compound & symmetry & case & theory & remark & calculated band-gap energy [eV] \\
\hline
W4Se7Te & Pm & +1.6% biaxial strain in the (001) plane & HSE06@PBE & - & 1.15 \\
Ge3Sn & Fm-3m, no. 225 & same cell size and shape as Ni3Sn & DFT-PBEsol & - & 0.00 \\
Rb-Au compound RbAu & Pm-3m, no. 221 & -4.5% biaxial strain parallel to (001), zero out-of-plane strain & WC & - & 0.00 \\
LiKH2S2 & P-4m2, no. 115 & - & PBE0 & - & 4.89 \\
NbNaSeS & P-6m2, no. 187 & under uniaxial strain of -2.25% in the [0001] direction, other dimensions fixed & optB88-vdW & - & 0.65 \\
lead manganese oxide PbMnO3 & P63/mmc, no. 194 & - & hybrid DFT (HSE06) & - & 2.69 \\
MoNbS3Se & Pm & - & r2SCAN+rVV10 & - & 0.00 \\
WMoO6 & P4mm & +1.5% biaxial strain in the (001) plane & DFT-PBEsol & doubtful: the gap is so narrow that the bands may be crossed or inverted & 0.13 \\